Relaxed structures from a DFT study of O on C's site at the quadruple Shockley stacking fault (4,4) on (0001) in SiC (P63mc); 4H polytype

They can include metastable forms, forms that only their symmetry keeps from distorting, and reference structures, such as a clean host or a free molecule. Many lattices were held, and may come from another functional. Learned potentials proposed many of the starting structures, and made any amorphous part.

A periodic cell with the fault and a point defect at one site (143 C, 1 O and 144 Si atoms), relaxed in r2SCAN:
288
Lattice="9.2277 -5.3276 0 0 10.6552 0 0 0 30.1986" pbc="T T T"
Si 9.224 -5.326 0.007
Si 4.611 -2.662 0.008
Si 7.686 -2.662 0.007
Si 3.073 0.002 0.008
Si 6.148 0.002 0.008
Si 9.224 0.002 0.007
Si 1.535 2.666 0.007
Si 4.611 2.666 0.008
Si 7.686 2.666 0.008
Si 3.073 5.33 0.007
Si 6.148 5.33 0.007
Si 1.535 7.993 0.007
C 4.618 -2.666 1.9
C 7.694 -2.666 1.899
C 0.004 -0.003 1.899
C 3.08 -0.003 1.899
C 6.156 -0.002 1.9
C 1.542 2.661 1.899
C 4.618 2.661 1.9
C 7.694 2.661 1.9
C 0.004 5.325 1.899
C 3.08 5.325 1.899
C 6.156 5.325 1.899
C 1.542 7.989 1.899
Si 6.157 -3.555 2.524
Si 1.544 -0.891 2.525
Si 4.619 -0.891 2.525
Si 7.696 -0.891 2.524
Si 0.006 1.772 2.524
Si 3.081 1.773 2.524
Si 6.157 1.773 2.525
Si 1.544 4.437 2.524
Si 4.62 4.437 2.525
Si 7.695 4.437 2.525
Si 0.006 7.1 2.524
Si 3.081 7.1 2.524
C 6.165 -3.56 4.41
C 1.551 -0.896 4.411
C 4.627 -0.896 4.411
C 7.704 -0.896 4.41
C 0.014 1.767 4.409
C 3.089 1.768 4.41
C 6.165 1.769 4.411
C 1.552 4.432 4.409
C 4.627 4.432 4.411
C 7.703 4.432 4.41
C 0.014 7.096 4.41
C 3.089 7.095 4.41
Si 7.705 -4.448 5.043
Si 6.166 -1.785 5.041
Si 1.553 0.879 5.042
Si 4.628 0.879 5.042
Si 7.705 0.879 5.041
Si 0.016 3.542 5.041
Si 3.091 3.543 5.042
Si 6.167 3.544 5.043
Si 1.553 6.206 5.043
Si 4.628 6.207 5.043
Si 0.014 8.871 5.043
Si 3.09 8.87 5.043
C 7.713 -4.452 6.936
C 6.174 -1.789 6.932
C 1.561 0.874 6.934
C 4.636 0.875 6.934
C 7.712 0.874 6.932
C 0.026 3.536 6.931
C 3.099 3.539 6.934
C 6.175 3.54 6.935
C 1.56 6.201 6.936
C 4.636 6.203 6.935
C 0.021 8.866 6.935
C 3.097 8.864 6.935
Si 6.175 -3.565 7.56
Si 4.636 -0.903 7.558
Si 7.717 -0.904 7.552
Si 0.026 1.761 7.561
Si 3.099 1.762 7.56
Si 6.176 1.763 7.558
Si 1.563 4.424 7.561
Si 4.638 4.427 7.56
Si 7.714 4.427 7.563
Si 0.022 7.089 7.56
Si 3.098 7.088 7.563
Si 1.56 9.752 7.56
C 6.182 -3.568 9.447
C 4.644 -0.907 9.443
C 7.728 -0.911 9.432
C 0.034 1.757 9.448
C 3.106 1.758 9.446
C 6.183 1.759 9.443
C 1.571 4.419 9.448
C 4.645 4.424 9.447
C 0.029 7.085 9.447
C 1.567 9.748 9.447
C 7.722 4.425 9.452
C 3.104 7.082 9.452
Si 7.725 -2.683 10.07
Si 0.037 -0.016 10.083
Si 3.105 -0.02 10.071
Si 6.194 -0.025 10.052
Si 1.572 2.644 10.081
Si 4.645 2.648 10.071
Si 7.72 2.647 10.075
Si 0.034 5.306 10.07
Si 3.108 5.303 10.083
Si 6.183 5.312 10.075
Si 1.566 7.971 10.075
Si 4.643 7.972 10.075
C 6.212 -0.035 11.922
C 7.732 -2.688 11.956
C 0.048 -0.016 11.977
C 3.114 -0.022 11.955
C 1.577 2.641 11.973
C 4.652 2.641 11.955
C 7.725 2.647 11.964
C 0.042 5.302 11.956
C 3.113 5.293 11.977
C 6.188 5.312 11.962
C 1.569 7.967 11.962
C 4.646 7.968 11.964
Si 4.679 0.85 12.535
Si 7.73 -4.46 12.59
Si 6.195 -1.803 12.572
Si 1.594 0.875 12.617
Si 7.734 0.863 12.572
Si 0.039 3.529 12.593
Si 3.114 3.509 12.617
Si 6.183 3.536 12.585
Si 1.575 6.19 12.59
Si 4.646 6.191 12.594
Si 0.037 8.863 12.594
Si 3.105 8.859 12.585
C 4.739 0.815 14.369
C 7.731 -4.46 14.476
C 6.199 -1.816 14.457
C 1.615 0.884 14.528
C 7.748 0.866 14.457
C 0.035 3.531 14.485
C 3.118 3.486 14.528
C 6.177 3.54 14.472
C 1.576 6.189 14.476
C 4.64 6.189 14.485
C 0.036 8.869 14.485
C 3.099 8.863 14.472
Si 1.57 -0.884 15.123
Si 4.664 -0.932 15.061
Si 7.718 -0.905 15.098
Si 3.281 1.657 15.145
Si 0.038 1.76 15.122
Si 6.215 1.754 15.061
Si 1.571 4.414 15.122
Si 4.625 4.409 15.123
Si 7.713 4.426 15.106
Si 0.039 7.092 15.102
Si 3.099 7.09 15.106
Si 6.181 7.075 15.102
C 9.137 -3.535 17.012
C 4.622 -0.925 16.952
C 7.669 -0.876 16.992
C 1.546 -0.813 17.024
C 6.188 1.787 16.952
C 9.224 1.815 16.997
C 4.553 4.395 17.024
C 7.666 4.448 17.001
C 1.477 4.509 17.012
C 3.057 7.12 17.001
C 6.115 7.087 16.997
Si 4.604 0.894 17.395
O 2.522 2.096 17.423
Si 3.075 -1.753 17.622
Si 6.137 -1.782 17.612
Si 9.186 -1.752 17.632
Si 7.687 0.904 17.612
Si 6.131 3.541 17.622
Si 9.211 3.585 17.633
Si 4.577 6.214 17.633
Si 7.631 6.216 17.632
Si 1.508 6.266 17.632
Si 1.367 0.935 17.732
Si 2.95 3.676 17.732
C 4.54 0.931 19.388
C 3.052 -1.756 19.506
C 6.119 -1.758 19.497
C 9.193 -1.756 19.518
C 7.658 0.907 19.498
C 6.122 3.562 19.506
C 9.195 3.573 19.52
C 1.505 6.247 19.521
C 4.579 6.233 19.52
C 7.646 6.228 19.521
C 1.462 0.896 19.575
C 3.031 3.613 19.575
Si 4.586 -2.643 20.137
Si 7.652 -2.646 20.14
Si 3.04 0.026 20.112
Si 6.094 0.033 20.08
Si 9.193 0.023 20.14
Si 4.573 2.682 20.112
Si 7.658 2.677 20.137
Si 6.114 5.338 20.143
Si 1.51 8.019 20.144
Si 1.492 2.69 20.172
Si 9.169 5.335 20.178
Si 3.04 5.374 20.178
C 4.586 -2.646 22.025
C 7.657 -2.647 22.026
C 3.05 0.022 22.01
C 6.109 0.024 21.989
C 9.196 0.02 22.026
C 1.502 2.685 22.047
C 4.581 2.676 22.01
C 7.66 2.679 22.025
C 6.119 5.339 22.03
C 1.511 8.014 22.03
C 9.186 5.341 22.051
C 3.043 5.357 22.051
Si 4.584 -0.867 22.641
Si 7.652 -0.866 22.637
Si 6.119 1.791 22.641
Si 9.192 -3.534 22.665
Si 1.511 -0.867 22.653
Si 3.048 1.792 22.65
Si 9.2 1.795 22.653
Si 1.505 4.462 22.665
Si 4.582 4.452 22.652
Si 7.654 4.45 22.664
Si 3.049 7.129 22.664
Si 6.121 7.118 22.653
C 9.201 -3.538 24.546
C 1.518 -0.872 24.54
C 4.591 -0.873 24.532
C 7.662 -0.872 24.529
C 3.053 1.789 24.538
C 6.128 1.788 24.532
C 9.206 1.79 24.539
C 4.59 4.449 24.539
C 7.663 4.45 24.547
C 1.513 4.455 24.547
C 3.054 7.121 24.547
C 6.128 7.115 24.539
Si 3.056 -1.76 25.173
Si 6.129 -1.763 25.167
Si 9.202 -1.761 25.171
Si 1.517 0.902 25.172
Si 4.593 0.9 25.168
Si 7.667 0.901 25.167
Si 3.053 3.563 25.172
Si 6.128 3.561 25.173
Si 9.207 3.565 25.172
Si 1.516 6.231 25.175
Si 4.592 6.227 25.172
Si 7.666 6.227 25.175
C 3.063 -1.766 27.064
C 6.138 -1.768 27.061
C 9.211 -1.767 27.063
C 1.524 0.897 27.064
C 4.6 0.896 27.061
C 7.676 0.896 27.061
C 3.061 3.559 27.064
C 6.137 3.558 27.064
C 9.215 3.56 27.064
C 1.524 6.225 27.065
C 4.6 6.222 27.064
C 7.675 6.223 27.065
Si 6.139 -3.544 27.688
Si 9.214 -3.544 27.688
Si 1.526 -0.88 27.689
Si 4.602 -0.88 27.688
Si 7.676 -0.88 27.688
Si 3.064 1.783 27.688
Si 6.139 1.782 27.688
Si 9.215 1.783 27.688
Si 1.524 4.447 27.688
Si 4.601 4.446 27.689
Si 7.677 4.446 27.688
Si 3.064 7.111 27.688
C 6.147 -3.549 29.574
C 9.223 -3.549 29.574
C 1.533 -0.885 29.574
C 4.61 -0.885 29.574
C 7.684 -0.885 29.574
C 3.071 1.778 29.574
C 6.147 1.778 29.574
C 9.223 1.779 29.574
C 1.533 4.442 29.574
C 4.609 4.442 29.574
C 7.685 4.442 29.574
C 3.071 7.107 29.574

A periodic cell with the fault and a point defect at one site (143 C, 1 O and 144 Si atoms), relaxed in r2SCAN:
288
Lattice="9.2277 -5.3276 0 0 10.6552 0 0 0 30.1986" pbc="T T T"
Si 4.616 -2.663 0.01
Si 7.691 -2.663 0.009
Si 0.002 0.001 0.009
Si 3.078 0.001 0.009
Si 6.153 0 0.01
Si 1.54 2.664 0.009
Si 4.615 2.664 0.009
Si 7.691 2.665 0.009
Si 0.002 5.328 0.009
Si 3.077 5.328 0.01
Si 6.153 5.328 0.009
Si 1.54 7.992 0.01
C 7.689 -2.664 1.902
C 0 -0.001 1.902
C 3.075 -0.001 1.902
C 6.151 -0.001 1.902
C 1.537 2.663 1.901
C 4.613 2.663 1.902
C 7.689 2.663 1.902
C -0.001 5.327 1.902
C 3.075 5.327 1.902
C 6.151 5.327 1.902
C 1.537 7.991 1.902
C 4.613 7.991 1.902
Si 4.613 -0.889 2.527
Si 7.689 -0.889 2.527
Si -0.001 1.775 2.527
Si 3.075 1.775 2.527
Si 6.151 1.775 2.527
Si 1.537 4.439 2.527
Si 4.613 4.439 2.527
Si 7.689 4.439 2.527
Si -0.001 7.103 2.527
Si 3.075 7.103 2.527
Si 6.151 7.103 2.527
Si 1.537 9.767 2.527
C 9.225 -3.554 4.413
C 4.611 -0.89 4.413
C 7.686 -0.89 4.413
C 3.073 1.773 4.413
C 6.149 1.773 4.413
C 9.225 1.773 4.413
C 1.535 4.437 4.413
C 4.61 4.438 4.413
C 7.687 4.437 4.412
C 3.073 7.101 4.414
C 6.149 7.102 4.413
C 1.535 9.765 4.413
Si 6.148 -1.778 5.046
Si 9.224 -1.778 5.045
Si 1.535 0.886 5.045
Si 4.61 0.885 5.045
Si 7.686 0.885 5.046
Si 3.072 3.549 5.045
Si 6.148 3.549 5.043
Si 9.224 3.549 5.045
Si 1.535 6.212 5.046
Si 4.61 6.213 5.046
Si 7.686 6.213 5.045
Si 3.073 8.877 5.045
C 6.145 -1.778 6.939
C 9.222 -1.779 6.937
C 1.532 0.884 6.938
C 4.607 0.884 6.937
C 7.684 0.884 6.938
C 3.069 3.547 6.937
C 6.145 3.547 6.934
C 9.222 3.547 6.937
C 1.533 6.21 6.939
C 4.608 6.211 6.938
C 7.684 6.212 6.937
C 3.071 8.875 6.938
Si 9.221 -3.555 7.562
Si 4.606 -0.891 7.566
Si 7.684 -0.892 7.563
Si 3.07 1.772 7.563
Si 6.144 1.772 7.562
Si 9.223 1.771 7.563
Si 1.532 4.433 7.565
Si 4.607 4.434 7.562
Si 7.681 4.434 7.558
Si 3.07 7.099 7.564
Si 6.146 7.1 7.563
Si 1.532 9.762 7.562
C 9.218 -3.557 9.449
C 7.682 -0.893 9.45
C 6.142 1.77 9.448
C 9.221 1.769 9.45
C 4.605 4.433 9.448
C 7.675 4.431 9.442
C 3.068 7.098 9.45
C 6.144 7.1 9.45
C 1.529 9.76 9.449
C 4.602 -0.89 9.456
C 3.069 1.771 9.452
C 1.531 4.429 9.456
Si 7.681 -2.668 10.075
Si 3.058 0 10.081
Si 6.145 -0.003 10.077
Si 9.219 -0.006 10.077
Si 1.53 2.647 10.081
Si 4.607 2.659 10.077
Si 7.68 2.654 10.072
Si 3.07 5.322 10.077
Si 6.139 5.323 10.072
Si 9.212 5.318 10.061
Si 1.531 7.984 10.075
Si 4.605 7.986 10.077
C 9.196 5.309 11.945
C 7.683 -2.668 11.966
C 3.057 0.001 11.987
C 6.145 -0.004 11.963
C 9.224 -0.007 11.964
C 1.53 2.645 11.986
C 4.605 2.658 11.967
C 7.679 2.653 11.959
C 3.07 5.322 11.963
C 6.138 5.322 11.959
C 1.532 7.987 11.966
C 4.607 7.991 11.964
Si 1.495 0.863 12.492
Si 6.142 -1.774 12.59
Si 9.225 -1.777 12.588
Si 4.612 0.882 12.595
Si 7.686 0.881 12.586
Si 6.148 3.549 12.587
Si 9.21 3.537 12.58
Si 3.07 3.552 12.595
Si 1.535 6.205 12.59
Si 4.607 6.215 12.586
Si 7.669 6.206 12.58
Si 3.074 8.876 12.588
O 1.244 0.718 14.34
C 6.157 -1.771 14.477
C 3.065 -1.749 14.473
C 4.659 0.886 14.472
C 7.711 0.878 14.475
C 0.019 3.527 14.473
C 9.216 3.538 14.469
C 3.098 3.591 14.472
C 6.157 3.554 14.472
C 1.545 6.216 14.477
C 4.616 6.237 14.475
C 7.672 6.211 14.469
Si 6.147 -3.54 15.106
Si 9.157 -3.541 15.106
Si 4.622 -0.877 15.101
Si 7.698 -0.895 15.109
Si 6.172 1.78 15.112
Si 1.552 4.44 15.101
Si 7.683 4.435 15.097
Si 4.629 4.454 15.111
Si 0.009 7.093 15.106
Si 3.075 7.113 15.109
Si 1.512 9.7 15.106
Si 3.309 1.91 15.207
C 6.167 -3.543 16.999
C 1.548 -0.863 16.972
C 4.628 -0.875 16.997
C 7.707 -0.884 17
C 0.027 1.771 16.973
C 3.115 1.798 17.045
C 6.175 1.78 17.003
C 1.557 4.445 16.997
C 7.699 4.444 16.992
C 4.63 4.457 17.003
C 0.016 7.111 16.999
C 3.089 7.115 16.999
Si 7.701 -4.439 17.62
Si 3.092 -1.764 17.618
Si 6.167 -1.768 17.625
Si 1.564 0.902 17.623
Si 4.649 0.895 17.648
Si 7.709 0.893 17.63
Si 0.019 3.559 17.618
Si 3.101 3.577 17.648
Si 6.162 3.557 17.627
Si 1.553 6.223 17.625
Si 4.629 6.228 17.63
Si 0.007 8.887 17.62
C 7.704 -4.434 19.506
C 3.085 -1.765 19.505
C 6.165 -1.769 19.512
C 1.551 0.895 19.511
C 4.632 0.89 19.527
C 7.705 0.892 19.516
C 0.015 3.553 19.505
C 3.088 3.565 19.527
C 6.164 3.558 19.513
C 1.552 6.222 19.512
C 4.626 6.225 19.516
C 0.013 8.888 19.506
Si 4.625 -2.654 20.139
Si 7.703 -2.659 20.136
Si 0.012 0.006 20.139
Si 3.089 0.006 20.143
Si 6.168 0.003 20.148
Si 1.551 2.671 20.143
Si 4.627 2.671 20.145
Si 7.703 2.67 20.14
Si 0.015 5.331 20.139
Si 3.088 5.339 20.148
Si 6.164 5.334 20.14
Si 1.549 7.999 20.136
C 4.623 -2.656 22.026
C 7.701 -2.659 22.024
C 0.01 0.005 22.025
C 3.086 0.005 22.028
C 6.165 0.004 22.032
C 1.548 2.669 22.028
C 4.625 2.669 22.031
C 7.701 2.669 22.026
C 0.012 5.33 22.026
C 3.087 5.336 22.032
C 6.163 5.334 22.026
C 1.548 7.997 22.024
Si 6.161 -3.546 22.653
Si 1.547 -0.883 22.654
Si 4.624 -0.882 22.655
Si 7.702 -0.884 22.656
Si 0.01 1.78 22.654
Si 3.086 1.78 22.655
Si 6.163 1.781 22.656
Si 1.549 4.444 22.655
Si 4.625 4.446 22.656
Si 7.7 4.444 22.654
Si 0.011 7.108 22.652
Si 3.086 7.111 22.656
C 6.16 -3.547 24.539
C 1.545 -0.884 24.54
C 4.622 -0.884 24.542
C 7.699 -0.885 24.541
C 0.008 1.779 24.54
C 3.084 1.78 24.541
C 6.16 1.78 24.542
C 1.546 4.443 24.541
C 4.622 4.444 24.542
C 7.697 4.443 24.54
C 0.008 7.107 24.539
C 3.084 7.109 24.542
Si 7.697 -4.436 25.172
Si 3.083 -1.772 25.173
Si 6.16 -1.772 25.173
Si 1.545 0.891 25.172
Si 4.622 0.892 25.173
Si 7.698 0.891 25.172
Si 0.008 3.555 25.173
Si 3.084 3.555 25.173
Si 6.159 3.555 25.173
Si 1.546 6.219 25.173
Si 4.621 6.22 25.172
Si 0.007 8.883 25.172
C 7.694 -4.437 27.064
C 3.08 -1.773 27.065
C 6.157 -1.774 27.065
C 1.543 0.89 27.065
C 4.619 0.89 27.065
C 7.695 0.89 27.065
C 0.005 3.554 27.065
C 3.081 3.554 27.065
C 6.157 3.554 27.065
C 1.543 6.218 27.065
C 4.619 6.218 27.065
C 0.005 8.881 27.064
Si 6.156 -3.55 27.69
Si 1.542 -0.886 27.69
Si 4.618 -0.886 27.69
Si 7.694 -0.886 27.69
Si 0.004 1.778 27.69
Si 3.08 1.778 27.69
Si 6.156 1.778 27.69
Si 1.543 4.442 27.69
Si 4.618 4.442 27.69
Si 7.694 4.442 27.69
Si 0.004 7.105 27.69
Si 3.08 7.106 27.69
C 6.154 -3.551 29.576
C 1.54 -0.887 29.576
C 4.616 -0.887 29.576
C 7.692 -0.887 29.576
C 0.002 1.777 29.576
C 3.078 1.777 29.576
C 6.154 1.777 29.576
C 1.54 4.441 29.576
C 4.616 4.441 29.576
C 7.692 4.441 29.576
C 0.002 7.104 29.576
C 3.078 7.104 29.576

A periodic cell with the fault and a point defect at one site (143 C, 1 O and 144 Si atoms), relaxed in r2SCAN:
288
Lattice="9.2277 -5.3276 0 0 10.6552 0 0 0 30.1986" pbc="T T T"
Si 7.69 -2.666 0.007
Si 3.076 -0.002 0.007
Si 6.152 -0.002 0.007
Si 1.538 2.662 0.007
Si 4.614 2.662 0.007
Si 7.69 2.662 0.007
Si 0 5.326 0.007
Si 3.076 5.326 0.007
Si 6.151 5.326 0.007
Si 1.538 7.99 0.007
Si 4.613 7.99 0.007
Si 0 10.654 0.007
C 7.69 -2.67 1.899
C 3.076 -0.006 1.899
C 6.152 -0.006 1.899
C 1.538 2.658 1.899
C 4.614 2.658 1.899
C 7.69 2.657 1.899
C 0 5.321 1.899
C 3.075 5.321 1.899
C 6.151 5.321 1.899
C 1.538 7.985 1.899
C 4.613 7.985 1.899
C 0 10.65 1.899
Si 4.614 -0.895 2.523
Si 7.69 -0.895 2.523
Si 0 1.77 2.523
Si 3.076 1.77 2.523
Si 6.152 1.769 2.522
Si 1.538 4.433 2.524
Si 4.613 4.433 2.523
Si 7.689 4.433 2.523
Si 0 7.096 2.523
Si 3.075 7.096 2.523
Si 6.151 7.096 2.522
Si 1.538 9.761 2.523
C 4.615 -0.899 4.408
C 7.691 -0.898 4.409
C 0 1.766 4.409
C 3.076 1.766 4.409
C 6.152 1.764 4.408
C 1.538 4.429 4.41
C 4.613 4.429 4.409
C 7.689 4.428 4.408
C 0.001 7.091 4.41
C 3.076 7.091 4.41
C 6.152 7.092 4.408
C 1.538 9.757 4.408
Si 6.154 -1.788 5.038
Si 1.538 0.877 5.039
Si 4.613 0.877 5.039
Si 7.689 0.876 5.041
Si 0.001 3.541 5.042
Si 3.076 3.541 5.042
Si 6.149 3.539 5.038
Si 1.538 6.202 5.043
Si 4.615 6.204 5.041
Si 7.69 6.204 5.038
Si -0.001 8.867 5.037
Si 3.077 8.866 5.037
C 6.157 -1.793 6.928
C 1.538 0.873 6.93
C 4.613 0.871 6.93
C 7.688 0.873 6.934
C 0.001 3.538 6.936
C 3.076 3.538 6.936
C 6.147 3.534 6.928
C 9.226 3.534 6.927
C 1.538 6.197 6.938
C 4.616 6.2 6.934
C 7.692 6.199 6.93
C 3.078 8.862 6.927
Si 4.62 -0.908 7.546
Si 7.684 4.42 7.545
Si 1.538 9.748 7.545
Si 7.69 -0.902 7.561
Si 0.001 1.762 7.556
Si 3.076 1.762 7.556
Si 6.148 1.759 7.556
Si 9.227 1.759 7.558
Si 1.538 4.42 7.568
Si 4.615 4.425 7.561
Si 3.077 7.087 7.558
Si 6.156 7.087 7.556
C 4.625 -0.916 9.425
C -0.001 1.757 9.444
C 3.077 1.757 9.444
C 6.145 1.756 9.443
C 9.227 1.756 9.444
C 7.679 4.412 9.425
C 3.078 7.083 9.444
C 6.159 7.084 9.443
C 1.538 9.745 9.426
C 7.689 -0.903 9.451
C 1.538 4.413 9.465
C 4.615 4.424 9.451
Si 3.092 -0.031 10.033
Si 9.211 5.297 10.032
Si 7.692 -2.679 10.077
Si 6.147 -0.017 10.076
Si 9.227 -0.018 10.081
Si 1.538 2.63 10.088
Si 4.613 2.648 10.077
Si 7.683 2.641 10.065
Si 3.078 5.31 10.081
Si 6.157 5.31 10.076
Si 1.538 7.973 10.065
Si 4.621 7.968 10.066
C 3.104 -0.044 11.9
C 9.199 5.283 11.899
C 7.694 -2.673 11.966
C 6.136 -0.011 11.969
C 1.538 2.595 12.015
C 7.678 2.638 11.951
C 4.61 2.655 11.966
C 0.001 5.311 11.968
C 3.076 5.311 11.968
C 6.168 5.316 11.969
C 1.538 7.975 11.953
C 4.626 7.966 11.951
Si 1.538 0.756 12.444
Si 7.716 -4.445 12.596
Si 6.152 -1.785 12.593
Si 9.226 -1.79 12.608
Si 4.588 0.883 12.596
Si 7.676 0.87 12.592
Si 3.079 3.537 12.608
Si 6.152 3.542 12.592
Si 9.212 3.518 12.567
Si 1.538 6.203 12.592
Si 4.628 6.198 12.592
Si 3.092 8.846 12.567
O 1.534 0.33 14.065
C 7.806 -4.41 14.492
C 6.147 -1.761 14.479
C 9.218 -1.709 14.482
C 4.499 0.918 14.492
C 7.644 0.893 14.478
C 9.197 3.5 14.459
C 3.088 3.62 14.482
C 6.158 3.567 14.479
C 1.539 6.235 14.478
C 4.662 6.222 14.478
C 3.107 8.829 14.459
Si 1.538 9.613 15.033
Si 6.208 -3.535 15.11
Si 4.594 -0.871 15.109
Si 7.672 -0.867 15.112
Si 6.098 1.792 15.11
Si 9.198 1.755 15.107
Si 1.539 4.478 15.11
Si 4.634 4.461 15.113
Si 7.711 4.457 15.108
Si 3.107 7.084 15.107
Si 0.142 1.905 15.207
Si 2.938 1.907 15.21
C 1.539 -0.843 16.926
C 6.159 -3.531 17.004
C 4.615 -0.864 17.001
C 7.688 -0.863 17.006
C 6.147 1.797 17.003
C 9.226 1.793 16.999
C 1.539 4.46 17.007
C 4.618 4.465 17.006
C 7.691 4.463 17.001
C 3.079 7.121 16.999
C 9.215 -3.513 17.071
C 3.091 1.815 17.072
Si 7.685 -4.418 17.644
Si 6.154 -1.755 17.628
Si 3.077 -1.75 17.607
Si 1.539 0.922 17.634
Si 4.621 0.91 17.644
Si 7.686 0.91 17.629
Si 6.152 3.572 17.628
Si 1.539 6.235 17.628
Si 4.62 6.238 17.629
Si 0 8.906 17.607
Si 9.224 -1.74 17.653
Si 3.082 3.588 17.654
C 7.686 -4.426 19.528
C 3.071 -1.754 19.5
C 6.153 -1.758 19.516
C 1.539 0.897 19.522
C 4.619 0.901 19.528
C 7.691 0.907 19.517
C 0.001 3.577 19.532
C 3.077 3.578 19.533
C 6.152 3.57 19.516
C 1.539 6.236 19.516
C 4.615 6.235 19.517
C 0.007 8.901 19.5
Si 4.612 -2.644 20.136
Si 7.69 -2.647 20.147
Si 0 0.015 20.145
Si 3.077 0.015 20.145
Si 6.155 0.016 20.148
Si 1.539 2.68 20.147
Si 4.616 2.68 20.147
Si 7.693 2.683 20.137
Si 0.001 5.35 20.15
Si 6.15 5.343 20.148
Si 1.539 8.011 20.137
Si 3.076 5.35 20.15
C 7.69 -2.65 22.033
C 4.612 -2.648 22.026
C 0 0.012 22.032
C 3.077 0.011 22.032
C 6.155 0.013 22.034
C 1.539 2.676 22.033
C 4.615 2.677 22.033
C 7.692 2.679 22.026
C 0.001 5.344 22.035
C 3.076 5.344 22.035
C 6.15 5.34 22.034
C 1.539 8.007 22.026
Si 6.15 -3.538 22.655
Si 1.538 -0.875 22.657
Si 4.615 -0.875 22.657
Si 7.692 -0.875 22.659
Si 0 1.787 22.657
Si 3.077 1.787 22.657
Si 6.155 1.789 22.656
Si 1.539 4.453 22.658
Si 4.613 4.453 22.659
Si 7.689 4.453 22.657
Si 0.001 7.119 22.656
Si 3.076 7.119 22.656
C 6.151 -3.542 24.542
C 1.538 -0.879 24.543
C 4.615 -0.879 24.543
C 7.691 -0.879 24.545
C 0 1.784 24.543
C 3.076 1.784 24.543
C 6.154 1.785 24.542
C 1.538 4.448 24.544
C 4.613 4.448 24.545
C 7.689 4.448 24.543
C 0.001 7.114 24.542
C 3.076 7.114 24.543
Si 7.689 -4.432 25.173
Si 3.076 -1.767 25.174
Si 6.152 -1.768 25.174
Si 1.538 0.896 25.173
Si 4.615 0.896 25.173
Si 7.691 0.896 25.173
Si 0.001 3.559 25.174
Si 3.076 3.559 25.174
Si 6.152 3.56 25.174
Si 1.538 6.224 25.173
Si 4.613 6.224 25.173
Si 0 8.888 25.174
C 7.689 -4.436 27.065
C 3.076 -1.772 27.066
C 6.152 -1.772 27.066
C 1.538 0.891 27.066
C 4.614 0.891 27.065
C 7.69 0.892 27.065
C 0 3.555 27.066
C 3.076 3.555 27.066
C 6.152 3.555 27.066
C 1.538 6.219 27.065
C 4.614 6.219 27.065
C 0 8.883 27.066
Si 6.152 -3.549 27.689
Si 1.538 -0.885 27.689
Si 4.614 -0.885 27.689
Si 7.69 -0.885 27.689
Si 0 1.779 27.689
Si 3.076 1.779 27.689
Si 6.152 1.779 27.689
Si 1.538 4.443 27.689
Si 4.614 4.443 27.689
Si 7.69 4.443 27.689
Si 0 7.107 27.689
Si 3.076 7.107 27.689
C 4.614 -0.889 29.575
C 7.69 -0.889 29.575
C 0 1.775 29.575
C 3.076 1.775 29.575
C 6.152 1.775 29.575
C 1.538 4.439 29.575
C 4.614 4.439 29.575
C 7.69 4.439 29.575
C 0 7.102 29.575
C 3.075 7.102 29.575
C 6.152 7.102 29.575
C 1.538 9.766 29.575
